First-principles data

hydroxylated α-Al2O3(0001) (15.3 bridging OH/nm²), band of the O-H stretch of weakly hydrogen-bonded OH bonded to two Al (the higher in wavenumber of 2 such; one mode per cell) at the reacting site before the step O-SiMe3* + ZnEt2 → O-ZnEt* + SiMe3Et (earlier: SiMe3(NMe2) binds at O-H and loses NMe2 as HNMe2), cell area 1.4 nm² / rev-vdW-DF2 (remark: not checked against measurements) / I_IR per cell (E ⊥ surface): 53 km/mol
splitting of surface-bound CH3CH(CH3)OH into surface-bound CH3C(CH3)OH and one H adatom on Ru(0001) with C6H5C2H5 preadsorbed at an areal density of 1.3 nm⁻², 1.59 nm² cell, PhEt: ethylbenzene / harmonic transition-state theory on rev-vdW-DF2 (remark: this method missed its lab check on clean surfaces' barriers; any barrier to entering the layer is left out; may be too fast, as any rise to the separated fragments isn't counted) / base-10 logarithm of the reaction probability per incident gas molecule at 300 °C, if not blocked by the layer: -3.1
LiF(100), ligand transfer F* + HCOOH → HCOO* + HF, which hands HCOO to a top Li atom (originally bonded to 5 F), 1.18 nm² cell / rev-vdW-DF2//r²SCAN+rVV10 (remark: r2SCAN+rVV10 missed its lab check on barriers; a lower path may exist; no saddle was found; the ligand ends on another atom) / intrinsic barrier from the adsorbed state: 1.18 eV
wurtzite GaN, Mn–As complex (Mn_Ga–As_N), charge +2, spin 1, about C3v symmetry, nucleus: Ga with 3 N at 1.92 Å and 1 As at 2.32 Å, 3.8 Å from the atom with the most spin, mean of 3 alike / HSE06 (remark: the isotropic part lacks core polarization) / isotropic hyperfine parameter a(⁶⁹Ga): 11.3 MHz / ⁶⁹Ga anisotropic hyperfine parameter b (A∥ = a + 2b): 0.64 MHz
the reaction CH3CH* → CH3C* + H* on Al-terminated NiAl(100) / RPBE//rev-vdW-DF2 / E_a from the adsorbed reactant: 1.45 eV
hydroxylated rutile SnO2(110), with 4.7 terminal OH and 4.7 bridging OH per nm², ordered monolayer of the aminosilane C10H17NSi (O-H* + R-SiMe2(NMe2) → O-SiMe2R* + HNMe2, R = phenyl) / BEEF-vdW on rev-vdW-DF2 geometries (remark: not checked against measurements; sensitive to the slab's thickness; a small difference, which magnifies errors) / incremental reaction energy per added molecule (2.33 → 3.11 nm⁻², negative if exothermic): 2.1 eV
In-Ga-Zn oxide (amorphous, 4:1:1 metal atomic ratio), O atom (neighbours Ga at 1.91 Å (which has 5 O), Ga at 2.05 Å (4 O), In at 2.10 Å (5 O), In at 2.24 Å (6 O); 2.73 Å from the defect) at an O vacancy with one H 2.0 Å away (charge 0; as H on metal; the missing O was bonded to 3 In and 1 Zn; the metals nearest to the vacant site are In at 1.9 Å, Ga at 1.9 Å, In at 2.5 Å, In at 3.0 Å and Zn at 3.0 Å) / LAK on r²SCAN geometries (remark: a learned potential made the glass; the structure isn't a minimum in HSE06; it may ionize in a larger cell; this form is never the stable one in HSE06) / s-orbital spin population in the atom's PAW sphere: 0.004 electrons / p component of the local spin magnetization in the PAW sphere: 0.038 electrons
AlH(CH3)2* → AlH(CH3)* + CH3* on Ru-precovered, Al-terminated RuAl(100) (22.3 Ru/nm²), surface cell area 1.07 nm² / optB88-vdW//rev-vdW-DF2 (remark: this method puts whole depositions too far uphill; a bond is so stretched that an adsorbate may be little more than its pieces; the program warned about an electronic state; an adsorbed state may be short-lived; it may split as it lands; the surface itself rearranges; the layer rearranges into a lower form than its reference; the layer has a lower arrangement that the search missed; the layer is metastable) / ΔE of reaction with adsorbates at infinite separation: -0.56 eV
O_C defect near the polar-face SiO2/4H-SiC interface, 4H-SiC(0001)/SiO2, Si face, interface 1, 0.5 Å inside the SiC, site coordination 4 Si / HSE06 (remark: one site in one model; its depth differs with its charge; this method missed its lab check) / (+1/0) charge transition level above the a-SiO2 VBM: 4.15 eV / E_C − E_t (+1/0, a-SiO2): 3.32 eV
OH-terminated α-cristobalite SiO2(101) with 4.9 OH nm⁻² as single silanols, reaction O-WF4(OH)* + H2O → O-WF3(OH)2* + HF (co-reactant's ligand exchange; following O-H* + WF6 → O-WF5* + HF and then O-WF5* + H2O → O-WF4(OH)* + HF; the grafted W is bonded to one O of the surface), 1.63 nm² supercell / RPBE//r²SCAN+rVV10 (remark: r2SCAN+rVV10 missed its lab check on barriers) / barrier height ΔE‡ referenced to the adsorbed reactant state: 1.32 eV / energy of the transition state with respect to the infinitely separated reactants: 0.90 eV / reverse barrier height measured from the adsorbed product state: 0.79 eV
cubic diamond (C), H–Mg complex (H_i–Mg_C), charge 0, Cs symmetry, atom: the defect's H, with 1 C and 1 Mg as neighbours / r²SCAN (remark: may depend on the cell's size and k-points) / largest wavenumber from the one-atom partial Hessian (rest of the lattice frozen): 3591 1/cm / single-atom vibrational frequency along the axis of intermediate stiffness with all other atoms frozen: 1175 1/cm / Einstein-oscillator wavenumber ν̃_E for one atom vibrating along its axis of smallest force constant in an otherwise rigid lattice: 1059 1/cm
monoclinic ZrO2 (P21/c), Mg–Ge complex (Mg_Zr–Ge_Zr), charge -1, spin 1/2, about C1 symmetry, nucleus: O with 3 Zr at 2.12 to 2.16 Å and 1 O at 2.14 Å, 2.14 Å from the atom with the most spin / HSE06 (remark: this charge is never the stable one) / ¹⁷O hyperfine coupling (A_xx + A_yy + A_zz)/3: -71.3 MHz / anisotropic ¹⁷O hyperfine coupling constant b (A∥ = a + 2b): -65.9 MHz / electric quadrupole interaction constant eQV_zz/h of O-17: -5.37 MHz / nuclear quadrupole coupling asymmetry η: 0.26 / spin density integrated over the atom's Voronoi cell: 0.398 electrons / s-orbital spin population in the atom's PAW sphere: 0.011 electrons
reaction Ni(EtCp)2* → Ni(EtCp)* + (EtCp)* on Ni/Si-terminated NiSi(111) precovered with 2.6 H per nm², surface cell area 1.54 nm² / harmonic transition-state theory on rev-vdW-DF2 (remark: this method missed its lab check on clean surfaces' barriers; DFT didn't follow the whole path; may be too fast, as any rise to the separated fragments isn't counted) / log10 of the forward rate coefficient in s⁻¹ at 200 °C: -1.3 / log10 of the forward rate coefficient in s⁻¹ at 300 °C: 1.2 / log10 of the forward rate coefficient in s⁻¹ at 400 °C: 3.0
bare Mo(110) surface, band of the Si-H stretch of SiH bonded to three Mo (one mode per cell) at the reacting site before the step Cl* + SiH3* → SiH3Cl (earlier: SiH3Cl dissociates at its bond to Cl), cell area 1.1 nm² / rev-vdW-DF2 (remark: not checked against measurements) / I_IR per cell (E ⊥ surface): 32 km/mol
monoclinic HfO2 (P21/c), vacancy–Si complex (v_O–Si_Hf), O site, CN = 3 (Hf), d_avg = 2.08 Å, M = 1 μB (q = +1), 0 μB (q = 0), metastable at q = 0 / r²SCAN (remark: one charge is never the lowest (negative U)) / mass-weighted structural difference ΔQ = (Σ m_i ΔR_i²)^½ between charge states +1 and 0: 3.77 amu^½ Å / peak atomic displacement for the +1/0 charge-state pair: 0.34 Å
H-passivated Ge(100)-(2×1), each dimer atom bonded to one H, reaction Ge-H* + Zr(NMe2)4 → Ge-Zr(NMe2)3* + HNMe2 (ligand exchange on a hydrogen-ended surface), 1.28 nm² surface cell / r²SCAN+rVV10 / ZPE shift of the forward reaction barrier, from the adsorbed state: -0.03 eV / ZPE contribution to the saddle-point energy relative to the separated reactants: -0.02 eV / zero-point vibrational contribution to ΔE_ads in the pre-reaction state: 0.01 eV / ΔE_ZPE of the overall reaction, from separated reactants to separated products: 0.12 eV